Calculated properties

1. the gas-phase dissociation MgCl(NMe2)⁻ → MgCl⁻ + NMe2: ωB97M-V//ωB97X-D3(BJ) (remark: not checked against measurements) D(0 K) 1.91 eV
2. wurtzite ZnO with Sc on 4.17% of the cation sites and compensating vacancies on 2.08% of the cation sites, stress-free, one quasi-random Zn45Sc2O48 cell: hybrid DFT (HSE06) (remark: not checked against measurements) ε⊥^S (static, E ⊥ c) 8.21, static dielectric constant along c at fixed strain 9.56
3. two-atom system of uncharged Na and La in free space, lowest electronic state found: scalar-relativistic r2SCAN energy of the next electron configuration found above the lowest at 2 Å separation 0.10 eV, energy of the next electron configuration found above the lowest at 2.2 Å separation 0.14 eV, energy of the next electron configuration found above the lowest at 2.4 Å separation 0.20 eV, energy of the next electron configuration found above the lowest at 2.6 Å separation 0.26 eV, energy of the next electron configuration found above the lowest at 2.8 Å separation 0.13 eV
4. initially bare TiN(100) after substitution of 8.4 N/nm² by O, removal of one surface atom as Ti(g), 0.71 nm² cell: RPBE//r2SCAN+rVV10 (remark: not checked against measurements; an upper bound) energy of removal at the most favourable site found, using surface ligands where any are needed 5.64 eV
5. amorphous SiO2 surface with OH at an areal density of 4.1 nm⁻², Si atom (in C5H15N2Si; bonded to 2 N and C, and to O of the surface) of the adsorbed product of the step O-H* + SiMe2(NMe2)2 → O-SiMe(NMe2)2* + CH4, coverage 0.69 per nm²: r2SCAN ΔSCF on r2SCAN+rVV10 geometries (remark: its lab check passed, but had no case like this; one small patch, and a learned potential made the glass; the surface is metastable, as it has a lower form; the product may have lower forms) Si 2p3/2 XPS binding energy referred to the vacuum level of the surface before adsorption and calibrated to a single measured peak 107.05 eV, Si 2p3/2 core-level shift with respect to the substrate line -1.81 eV, Si 2p3/2 initial-state shift vs. the substrate line -1.57 eV, final-state component of the Si 2p3/2 CLS (referenced to the substrate line) -0.24 eV
6. a-HfO2 slab with 6.7 surface OH per nm², reaction Hf(NEtMe)4 → HfC12H32N4(H)* (in which the surface's O-H bond parts, with what it took from the surface in brackets; Hf(NEtMe)4 = tetrakis(ethylmethylamido)hafnium) at a full inhibitor layer of butylphosphonic acid (bound by BuPO3H2 + OH* → PC4H10O3* + H2O; 3.3 per nm²), less one molecule per cell,, 1.19 nm² cell, gas at 10 Pa: transition-state theory on r2SCAN+rVV10 (remark: not checked against measurements; from a constrained structure, not a true saddle; one patch of a glass that a learned potential made; with estimated vibrations) log10 of the prefactor of the reaction from the adsorbed state in s⁻¹ at 250 °C 9.4, log k (base 10, k in s⁻¹) for the surface reaction from the adsorbed state at 250 °C 9.7, log10 of the reverse rate constant in s⁻¹ at 250 °C 7.7, log10 of the forward rate per site in s⁻¹ at 250 °C, ignoring the reverse reaction 4.1
7. GaAs, substitutional Ge impurity at the As site, charge -1, no free-carrier scattering, 1e20 defects/cm³: HSE06 (partly with r2SCAN force constants) + T-matrix and Boltzmann transport (remark: the same calculation in r2SCAN missed its lab check on dopants that give free carriers; the change in the bonds probably reaches beyond the atoms calculated) average mass-only phonon-defect scattering rate at 0.5 THz 1.1e-05 ns⁻¹, average mass-only phonon-defect scattering rate at 1 THz 0.00021 ns⁻¹, average mass-only phonon-defect scattering rate at 1.5 THz 0.0015 ns⁻¹, average mass-only phonon-defect scattering rate at 2 THz 0.010 ns⁻¹, average mass-only phonon-defect scattering rate at 3 THz 0.023 ns⁻¹, average mass-only phonon-defect scattering rate at 4 THz 0.0073 ns⁻¹
8. In-site-doped InAs (F-43m) with 5.6×10²⁰ Be atoms per cm³ (3.12% of that sublattice), periodic array of neutral dopants, at the undoped r2SCAN+rVV10 lattice, no spin-orbit coupling: TASK on r2SCAN geometries (remark: not checked against measurements) doping-induced valence band edge shift (aligned at the host cores) 0.033 eV, fraction of spectral weight preserved at the valence band edge 98 %, Be contribution to the valence band maximum 0.3 %, CBM shift upon doping, with host-core alignment 0.067 eV, unfolded spectral weight of the conduction band minimum 100 %, fraction of the conduction band edge state on beryllium 1.1 %
9. the reaction Ru(PhEt)* + O* → Ru(cyclo[C(CHCH3)CHCHCHCHCH])* + OH* on Ru(0001), PhEt: ethylbenzene: harmonic transition-state theory on RPBE//rev-vdW-DF2 (remark: the barrier may be too low, as DFT didn't follow the whole path) log10 of the forward rate coefficient in s⁻¹ per surface site at 200 °C, for unit coverages of the reactants -0.9, log10 of the forward rate coefficient in s⁻¹ per surface site at 300 °C, for unit coverages of the reactants 1.5, log10 of the forward rate coefficient in s⁻¹ per surface site at 400 °C, for unit coverages of the reactants 3.2, log10 kb (s⁻¹ per site, unit coverages) at 300 °C 10.7
10. gas-phase dissociation AgCl(PMe3)⁺ → Ag(PMe3)⁺ + Cl: ωB97M-V//ωB97X-D3(BJ) (remark: not checked against measurements) D(0 K) 0.95 eV
11. Si(100)-(2×1), with one H on each dimer atom, C atom (in C4H9O; bonded to 3 H and C) of reacted butanal (turned into C4H9O (with H from the slab, on Si)), coverage 0.85 per nm²: r2SCAN ΔSCF on r2SCAN+rVV10 geometries (remark: other products may be lower) C 1s XPS binding energy referred to the vacuum level of the surface before adsorption and calibrated to a single measured peak 289.47 eV
12. rutile TiO2 [P42/mnm], interstitial Cr: DD-RSH-CAM distance between Cr and its nearest neighbor O in the +6 charge state 1.59 angstrom, distance between Cr and its nearest neighbor O in the +4 charge state 1.78 angstrom, distance between Cr and its nearest neighbor O in the +3 charge state 1.86 angstrom, distance between Cr and its nearest neighbor O in the 0 charge state 1.87 angstrom
13. GaN, substitutional Na impurity at the Ga site, charge 0, spin 1, about Cs symmetry, nucleus: Ga with 4 N at 1.87 to 1.98 Å, 3.96 Å from the atom with the most spin: r2SCAN on HSE06 geometries CQ(⁶⁹Ga) -17.2 MHz, site spin magnetisation (Voronoi-cell integration) -0.002 electrons
14. SiClN(CH3)2* → N(CH3)2* + SiCl* on Si-terminated IrSi(011) (lattice parameters b < a < c): harmonic transition-state theory on rev-vdW-DF2 (remark: this method missed its lab check on barriers) log10 of the forward rate constant in s⁻¹ at 200 °C 6.0, log10 of the forward rate constant in s⁻¹ at 300 °C 7.4, log10 of the forward rate constant in s⁻¹ at 400 °C 8.3, log10 kb (s⁻¹ per site, unit coverages) at 300 °C 11.2
15. rutile TiO2 with 1 B for Ti and 1 Ta for Ti in 8 formula units, lowest arrangement found, stress-free, space group P1, the ideal rutile cell's axes a ≤ b: PBEsol on r2SCAN+rVV10 geometries (remark: not checked against measurements) avg. Ti Born effective charge (BEC, aa component) 5.53 e, avg. Ti Born effective charge (BEC, bb component) 5.79 e, average c-axis Born charge of titanium 6.98 e, avg. Ta Born effective charge (BEC, aa component) 7.40 e, avg. Ta Born effective charge (BEC, bb component) 8.12 e, average c-axis Born charge of tantalum 7.61 e
16. AuLa [Cmcm], r2SCAN structure, axes a < c < b: r2SCAN + SOC + Boltzmann transport with a constant mean free path (remark: the same calculation in r2SCAN missed its lab check; the mean Hall coefficient's sign depends on the scattering that is assumed) ordinary Hall effect (OHE) coefficient in a weak a-axis magnetic field at 295 K (negative for electrons) -0.290 ×10⁻¹⁰ m³/C, ordinary Hall coefficient for B ∥ b and ωcτ ≪ 1 at 295 K (RH < 0 for electrons) -0.214 ×10⁻¹⁰ m³/C, ordinary Hall resistivity per unit field ρH/B at 295 K for weak B along c (negative for electron-like conduction) 1.09 ×10⁻¹⁰ m³/C, orientation-averaged normal Hall coefficient at 295 K (low field, negative for n-type conduction) 0.197 ×10⁻¹⁰ m³/C
17. amorphous In-Ga-Zn oxide (In:Ga:Zn = 2:1:3), O atom (bonded to 3 In and 1 Zn; 2.70 Å from the defect) at interstitial H (charge -1; as H on metal; nearest metals Zn at 1.6 Å, Zn at 1.9 Å, Zn at 2.1 Å, Zn at 2.3 Å and Zn at 3.0 Å): DFT (r2SCAN) (remark: not checked against measurements; a learned potential made the glass; usually not the lowest form at this charge; without the cell's charged background, about 0.2 eV higher per unit of positive charge; with the core hole its sign may differ) initial-state contribution to the O 1s binding energy shift from the average over O atoms in the defect-free film -0.39 eV, ΔEB(O 1s, initial state) with respect to the same site in the defect-free cell -0.19 eV
18. amorphous In-Ga-Zn oxide (In:Ga:Zn = 3:1:2), Zn atom (bonded to 5 O; to 6 O without the defect; 2.54 Å from the defect) at an O vacancy (charge +2; the missing O was bonded to 1 In and 3 Zn; nearest metals Zn at 2.2 Å, In at 2.3 Å, Zn at 2.5 Å, Zn at 2.5 Å and Zn at 3.4 Å): DFT (r2SCAN) (remark: such values missed their lab check; a learned potential made the glass) ⁶⁷Zn quadrupole coupling constant (C_Q) 27.4 MHz, electric field gradient asymmetry parameter 0.34
19. product complex of the gas-phase ligand exchange NbCl5 + Al(N(CH3)2)3 → Nb(N(CH3)2)Cl4 + Al(N(CH3)2)2Cl, singlet: ωB97M-V//ωB97X-D3(BJ) (remark: not checked against measurements) enthalpy relative to the separated reactants at 298 K -161.9 kJ mol⁻¹
20. the gas-phase reaction Zn(dmap)2 + H2O → Zn(OH)(dmap) + Hdmap, dmap: 1-dimethylamino-2-propoxo: transition-state theory on r2SCAN-D4//PBE0-D3(BJ) (remark: not checked against measurements; the saddle lies below the separated products; the reactants first form a complex; the barrier from the reactants' complex may be much higher) log10 of the pseudo-first-order rate constant in s⁻¹ at 100 Pa of co-reactant and 200 °C 4.6, log10 of the pseudo-first-order rate constant in s⁻¹ at 100 Pa of co-reactant and 300 °C 5.1, log10 of the pseudo-first-order rate constant in s⁻¹ at 100 Pa of co-reactant and 400 °C 4.7
21. gaseous Si(NMe2)3(OSiMe3): PBE0-D3(BJ) r(Si-N) between the central atom and the ligand 1.716 angstrom, r(Si-O) between the central atom and the ligand 1.634 angstrom, intrinsic atomic orbital charge on the central Si 1.57 e, net atomic charge of the central silicon atom by Bader partitioning 3.19 e
22. the gas-phase dissociative ionization e⁻ + Mo(NH2)3 → Mo(NH2)2 + NH2⁺ + 2 e⁻: r2SCAN-D4//ωB97X-D3(BJ) (remark: not checked against measurements) thermodynamic energy threshold E_thr at 0 K 14.54 eV
23. complex of SiH3N(CH3)2 with atomic chlorine that precedes the gas-phase abstraction yielding SiH3N(CH2)(CH3) and HCl, doublet: ωB97X-D3(BJ) S − S(separated reactants) at 298 K and 1 bar -121.0 J/(mol K), r_N–Cl (extra reactant–reactant bond) 2.39 angstrom, Mayer bond order of the extra nitrogen–chlorine bond connecting the two reactant fragments 0.41, r_Si–Cl (extra reactant–reactant bond) 2.95 angstrom, Mayer bond order of the extra silicon–chlorine bond connecting the two reactant fragments 0.14, net Hirshfeld charge on the first reactant moiety 0.26 e
24. surface step RhF6* + AlCl3* → RhF5* + AlCl3F* on the Al/Rh-terminated (110) face of RhAl: r2SCAN+rVV10//rev-vdW-DF2 (remark: the same calculation in rev-vdW-DF2 missed its lab check; only an estimate, as no saddle converged; the top lies below the separated reactants or products) ETS − EIS, with the reactants adsorbed separately as the initial state -1.67 eV
25. CH3O(ads) → CH3(ads) + O(ads) on the Ir(211) surface: r2SCAN+rVV10//rev-vdW-DF2 (remark: not checked against measurements) reaction energy at infinite separation of the adsorbed species -0.82 eV
26. gas-phase reaction CuI + CH3OH → Cu(CH3O) + HI: collision-limit rate theory on r2SCAN-D4//ωB97X-D3(BJ) (remark: the same calculation in ωB97M-V missed its lab check on rates; no saddle was found, and the real rate may be far lower) decadic logarithm of an upper limit on the reaction rate constant in cm³ per molecule per second at 100 °C in the high-pressure limit -31.5, decadic logarithm of an upper limit on the reaction rate constant in cm³ per molecule per second at 200 °C in the high-pressure limit -26.8, decadic logarithm of an upper limit on the reaction rate constant in cm³ per molecule per second at 300 °C in the high-pressure limit -23.7, decadic logarithm of an upper limit on the reaction rate constant in cm³ per molecule per second at 400 °C in the high-pressure limit -21.5
27. NiCl2(10-14) with one added NiCl2 unit, reaction Ni* + 2 Cl* + PEt3(g) → NiCl2(PEt3)(g) at the added Ni atom (originally bonded to 4 Cl), 1.44 nm² cell: rev-vdW-DF2//r2SCAN+rVV10 (remark: not checked against measurements; a structure isn't fully relaxed; another spin state is close in energy) ΔE_rxn per atom removed (overall reaction) -1.00 eV
28. clean W(110) surface, Mo(CO)6 adsorbed on a full inhibitor layer of trimethylamine (bound by NMe3 → C3H8N* + ½ H2; 3.4 per nm²), 1.48 nm² cell: optB88-vdW//r2SCAN+rVV10 (remark: not checked against measurements) molecular E_ads, negative for exothermic adsorption -0.58 eV
29. gas-phase abstraction pathway from SiH3CH3 + Br to SiH2CH3 + HBr: r2SCAN-D4//ωB97X-D3(BJ) 298 K reaction enthalpy 5.4 kJ mol⁻¹
30. clean RuAl(110), Si atom (in ISi; bonded to I, and to 2 Ru of the surface) of reacted SiI4 (split into ISi (on Ru) and 3 × I (on Ru)), coverage 1.00 per nm²: RPBE ΔSCF on r2SCAN+rVV10 geometries (remark: its lab check passed, but had no case like this; other products may be lower) Si 2p3/2 binding energy (referenced to the Fermi level, calibrated to one measured line) 99.61 eV
31. V_O defect in the interface region of a-HfO2 on a-SiO2, 1.5 Å into the amorphous SiO2 from interface 1, total charge +2, reaction: H in the O vacancy + H on a nearby anion → the vacancy + H2: r2SCAN + harmonic transition-state theory (remark: one path at one site in one model; more than one step, with one saddle converged; the reactants have a lower arrangement; only H's modes are counted; no tunnelling; not checked against measurements) forward-rate isotope ratio, H over D, at T = 125 °C 2.9, forward-rate isotope ratio, H over D, at T = 400 °C 2.0
32. (111)-oriented CoSi2 with a bare surface ending in the atomic planes Si, Co, Si, O atom (bonded to O, and to Si of the surface; one of 2 alike) of intact adsorbed O2, coverage 0.91 per nm²: RPBE ΔSCF on r2SCAN+rVV10 geometries (remark: its lab check passed, but had no case like this; at best metastable, as a reacted form is lower; a bond of the surface opens) O 1s binding energy (referenced to the Fermi level, calibrated to one measured line) 530.76 eV